DFT results

Al1 Mn1 Pt1 Ti1 (F-43m, no. 216)
functional: DFT (LDA)
remark: doubtful: it includes the strain energy of another functional's geometry
formation energy from the elements: -0.73 eV per atom

hexagonal nickel nitride, (11-20)-oriented surface, slab thickness = 11.4 Å
functional: DFT-HSE06
work function Φ: 4.62 eV